Calculated properties

We ran RPBE//rev-vdW-DF2 on Si2H6 adsorbed on a silicon-terminated NbSi2(10-12) slab precovered with 16.3 fluorine atoms per nm² (slab cell with a surface area of 1.53 nm²) (remark: the same calculation in rev-vdW-DF2 missed its lab check on clean surfaces; the surface itself rearranges; it may split as it lands; the layer has a lower arrangement that the search missed; may include a further rebuilding of the surface) and found that its E_ads (negative if bound) is 0.18 eV. When N2 on fluorinated cubic bixbyite Y2O3(111) with F_br at 3.1 nm⁻² (adsorbed without dissociation, 0.52/nm²) is calculated with r2SCAN+rVV10 (remark: not checked against measurements), the adsorption energy E_ads (negative = exothermic) is -0.30 eV. When Ni(tmeda)Cl2 adsorbed on Ni/Si-terminated NiSi(111) precovered with 7.8 Ni per nm² (1.54 nm² cell, tmeda: tetramethylethylenediamine) is calculated with optB88-vdW//rev-vdW-DF2 (remark: the same calculation in rev-vdW-DF2 missed its lab check on clean surfaces; an adsorbed state may be short-lived; it may split as it lands), the E_ads (negative if bound) is -2.91 eV. We ran r2SCAN+rVV10//rev-vdW-DF2 on Al(CH3)2Cl adsorbed on (110)-oriented, Al/Rh-terminated RhAl after prior adsorption of 7.9 CH3 per nm² (slab cell with a surface area of 1.01 nm²) (remark: the same calculation in rev-vdW-DF2 missed its lab check on clean surfaces) and found that its E_ads (negative if bound) is -0.73 eV. When SiH3(NMe2) adsorbed on bare tetragonal SrTiO3(001), TiO2-ended (coverage 0.83 per nm², intact) is calculated with ωB97M-V//r2SCAN+rVV10 (remark: not checked against measurements; the real surface's reconstruction is left out), the adsorption energy E_ads (negative = exothermic) is -2.45 eV. When Cu(Me-amd) adsorbed on Al-terminated θ-CuAl2(001) precovered with 6.2 C2H5 per nm² (1.46 nm² cell, Me-amd: N,N'-dimethylacetamidinate) is calculated with optB88-vdW//rev-vdW-DF2 (remark: the same calculation in rev-vdW-DF2 missed its lab check on clean surfaces; the surface itself rearranges; the layer rearranges into a higher form than its reference, and a lower one may exist; the layer has a lower arrangement that the search missed), the E_ads (negative if bound) is -2.70 eV. We ran RPBE//rev-vdW-DF2 on CH3 on Ru(0001) with 2.9 TMM nm⁻² preadsorbed (1.02 nm² cell, tmm: trimethylenemethane) (remark: the same calculation in rev-vdW-DF2 missed its lab check on clean surfaces) and found that its E_ads (negative if bound) is -0.76 eV and its ΔE_ads relative to the clean surface (positive = weaker adsorption) is 1.03 eV. We ran r2SCAN+rVV10//rev-vdW-DF2 on HI_ad on the molybdenum (110) facet already bearing Cp ligands at a surface density of 2.3 nm⁻² (slab cell with a surface area of 1.75 nm²) (remark: the same calculation in rev-vdW-DF2 missed its lab check on clean surfaces) and found that its E_ads (negative if bound) is -0.97 eV. When TaI5 adsorbed on an aluminum-terminated Al3Ta(110) slab precovered with 5.7 iodine atoms per nm² (slab cell with a surface area of 1.4 nm²) is calculated with rev-vdW-DF2 (remark: this method missed its lab check on clean surfaces), the E_ads (negative if bound) is -0.69 eV. When adsorbed MoO2I2 on the Mo–Si-terminated t-MoSi2(110) surface (t = tetragonal) is calculated with r2SCAN+rVV10//rev-vdW-DF2 (remark: the same calculation in rev-vdW-DF2 missed its lab check), the E_ads (negative if bound) is -4.61 eV and the energy of formation from Mo(s), HI(g), H2O(g) and H2(g) is -5.02 eV. We ran RPBE//rev-vdW-DF2 on O2/Rh(111) (methylcyclopentadienyl precoverage 1.9 nm⁻²) (slab cell with a surface area of 1.57 nm²) (remark: the same calculation in rev-vdW-DF2 missed its lab check on clean surfaces) and found that its E_ads (negative if bound) is -1.03 eV. We ran r2SCAN+rVV10//rev-vdW-DF2 on CH3CHCH2 adsorbed on silicon-terminated CoSi2(111) after deposition of 16.1 at./nm² of silicon (slab cell with a surface area of 1.12 nm²) (remark: the same calculation in rev-vdW-DF2 missed its lab check on clean surfaces) and found that its E_ads (negative if bound) is -1.50 eV and its ΔE_ads relative to the clean surface (positive = weaker adsorption) is -0.54 eV. We ran optB88-vdW//rev-vdW-DF2 on AlCl3/D0_23-ZrAl3(110) (Al-terminated) (remark: the same calculation in rev-vdW-DF2 missed its lab check) and found that its E_ads (negative if bound) is -2.20 eV and its formation energy E_f with respect to solid aluminum and gaseous HCl and H2 is -5.48 eV. When TiCl4 adsorbed on Al-terminated γ-TiAl(110) precovered with 17.5 Al per nm² (slab cell with a surface area of 1.37 nm²) is calculated with rev-vdW-DF2 (remark: this method missed its lab check on clean surfaces), the E_ads (negative if bound) is -0.86 eV and the ΔE_ads relative to the clean surface (positive = weaker adsorption) is 1.58 eV. We ran rev-vdW-DF2//r2SCAN+rVV10 on aniline adsorbed on α-cristobalite SiO2(101) with 4.9 NH2 per nm² (coverage 0.61 per nm², intact) (remark: not checked against measurements; the surface is metastable, as it has a lower form) and found that its adsorption energy E_ads (negative = exothermic) is -0.66 eV. When Cl/Mo3Si(110) (adatom, Si-terminated surface, preadsorbed PF3 at 3.7 nm⁻²) (slab cell with a surface area of 1.35 nm²) is calculated with RPBE//rev-vdW-DF2 (remark: the same calculation in rev-vdW-DF2 missed its lab check on clean surfaces), the E_ads (negative if bound) is -2.62 eV and the ΔE_ads relative to the clean surface (positive = weaker adsorption) is 0.26 eV. When WF6 on GaN(10-10) with full NH2 coverage of the top Ga atoms and full H coverage of the top N atoms (one per atom) (adsorbed without dissociation, 1.01/nm²) is calculated with ωB97M-V//r2SCAN+rVV10 (remark: not checked against measurements; a bond of the surface opens), the adsorption energy E_ads (negative = exothermic) is -1.55 eV. We ran r2SCAN+rVV10 on pyridine adsorbed on bare Ge(111), with adatoms and rest atoms (2×2) (coverage 0.60 per nm², intact) (remark: this method missed its lab check) and found that its adsorption energy E_ads (negative = exothermic) is -0.80 eV. When GeH4 adsorbed on hydroxylated monoclinic HfO2(001), with 7.6 bridging OH per nm² (coverage 0.95 per nm², intact) is calculated with rev-vdW-DF2//r2SCAN+rVV10 (remark: not checked against measurements), the adsorption energy E_ads (negative = exothermic) is -0.26 eV. We ran RPBE-D3//r2SCAN+rVV10 on EtOH adsorbed on InP(100)-(2×2), ending in P dimers with one H each (adsorbed without dissociation, 0.72/nm²) (remark: not checked against measurements) and found that its adsorption energy E_ads (negative = exothermic) is -0.49 eV. When atomic N on AlN(0001) with a 3:1 mix of OH and H2O on the top-layer Al atoms (adsorbate loading of 1.00 per nm²) is calculated with HSE06-D3//r2SCAN+rVV10 (remark: not checked against measurements; the slab has an unscreened polarization field; the surface is metastable, as it has a lower form; at best metastable, as a reacted form is lower in r2SCAN+rVV10), the adsorption energy E_ads (negative = exothermic) is -0.07 eV and the adsorption energy relative to ½ N2 is 4.83 eV. When N2 adsorbed on the (111) surface of Ir precovered with 2.5 Me-amd per nm² (1.61 nm² cell, Me-amd: N,N'-dimethylacetamidinate) is calculated with rev-vdW-DF2 (remark: this method missed its lab check on clean surfaces), the E_ads (negative if bound) is -0.61 eV. We ran r2SCAN+rVV10 on NH2 adsorbed on fluorinated monoclinic ZrO2(001) with 7.5 bridging F per nm² (adsorbed without dissociation, 0.93/nm²) (remark: not checked against measurements) and found that its adsorption energy E_ads (negative = exothermic) is -1.26 eV. We ran RPBE//rev-vdW-DF2 on Ni(dmap)2 adsorbed on Al/Ni-terminated NiAl(110) precovered with 1.8 CH3CH(CH2)CH3 per nm² (1.64 nm² cell, dmap: 1-dimethylamino-2-propoxide) (remark: the same calculation in rev-vdW-DF2 missed its lab check on clean surfaces) and found that its E_ads (negative if bound) is -0.04 eV and its ΔE_ads relative to the clean surface (positive = weaker adsorption) is 0.25 eV. When the ScBr3/Al3Sc(111) adsorption system (Al/Sc-terminated, precovered with 10.3 Sc atoms nm⁻²) (slab cell with a surface area of 1.16 nm²) is calculated with rev-vdW-DF2 (remark: this method missed its lab check on clean surfaces; an adsorbed state may be short-lived; it may split as it lands), the E_ads (negative if bound) is -4.28 eV and the ΔE_ads relative to the clean surface (positive = weaker adsorption) is -1.07 eV. When WBr5 adsorbed on Si-terminated tetragonal WSi2(112) precovered with 3.2 N(CH3)2 per nm² (1.24 nm² cell) is calculated with optB88-vdW//rev-vdW-DF2 (remark: the same calculation in rev-vdW-DF2 missed its lab check on clean surfaces), the E_ads (negative if bound) is -1.72 eV and the ΔE_ads relative to the clean surface (positive = weaker adsorption) is 1.67 eV. We ran optB88-vdW//rev-vdW-DF2 on cyclopentadiene adsorbed on Al-terminated Ni2Al3(10-11) (remark: the same calculation in rev-vdW-DF2 missed its lab check) and found that its E_ads (negative if bound) is -2.02 eV and its ΔE_form (ref. CH4(g) and H2(g)) is 3.95 eV. When SiHCl3 adsorbed on an IrSi(011) slab (axes b < a < c), Si-terminated and precovered with 7.6 Si per nm² (slab cell with a surface area of 1.57 nm²) is calculated with rev-vdW-DF2 (remark: this method missed its lab check on clean surfaces), the E_ads (negative if bound) is -0.45 eV and the ΔE_ads relative to the clean surface (positive = weaker adsorption) is 0.02 eV. We ran r2SCAN+rVV10 on C2H4 on Si0.5Ge0.5(100) with mixed Si–Ge dimers, OH on the Si end and H on the Ge end, on alternate sides of the row (adsorbed without dissociation, 0.82/nm²) (remark: not checked against measurements; one random arrangement of the alloy; at best metastable, as a reacted form is lower in r2SCAN+rVV10) and found that its adsorption energy E_ads (negative = exothermic) is -0.32 eV. When Ti(CH3)Cl3 adsorbed on aluminum-terminated Al3Ti(110) after deposition of 17.1 at./nm² of aluminum (slab cell with a surface area of 1.4 nm²) is calculated with optB88-vdW//rev-vdW-DF2 (remark: the same calculation in rev-vdW-DF2 missed its lab check on clean surfaces), the E_ads (negative if bound) is -0.59 eV. When acetylacetone (enol) adsorbed on bare rutile GeO2(110) (adsorbed without dissociation, 0.93/nm²) is calculated with rev-vdW-DF2//r2SCAN+rVV10 (remark: depends on the slab's thickness; at best metastable, as a reacted form is lower in r2SCAN+rVV10), the adsorption energy E_ads (negative = exothermic) is -1.48 eV. When ClF3 on Si(111) whose top Si atoms each carry one Cl (adsorbed without dissociation, 0.87/nm²) is calculated with RPBE-D3//r2SCAN+rVV10 (remark: not checked against measurements; at best metastable, as a reacted form is lower in r2SCAN+rVV10), the adsorption energy E_ads (negative = exothermic) is -0.14 eV.